Computed values

compound & symmetry & case & method & remark & surface energy σ [J m-2] \\
\hline
YSc₄N₅ & C2/m & (100) face, 4.7 Å thick & PET-OMAD-S (machine-learned potential) & - & 3.2 \\
NiFe & R-3m & (11-20) face, 5.0 Å thick & MACE-MPA-0 (machine-learned potential) & - & 2.3 \\
TaNbC2 & P-6m2 & (11-20) surface, 9.1 Å film & RPBE & doubtful: it includes the strain energy of another functional's geometry & 2.4 \\
CoNi₃B₂ & Fmm2 & (110) face, 5.4 Å thick & PET-OMat-S (machine-learned potential) & - & 2.4 \\
In₂GaN₂As & Imm2 & (010) face, 7.5 Å thick & PBE+D3 & doubtful: it includes the strain energy of another functional's geometry & 1.0 \\
GST225 (Ge₂Sb₂Te₅) & Cm & (010) face, 12.0 Å thick & DFT (LDA) & doubtful: it includes the strain energy of another functional's geometry & 0.3 \\
lithium bismuthate (LiBiO₃) & R-3c & (11-20) face, 8.2 Å thick & TPSS & doubtful: it includes the strain energy of another functional's geometry & 1.1 \\
CdZnSSe & Pmc2₁ & (010) face, 7.0 Å thick & DFT-r2SCAN & - & 0.4 \\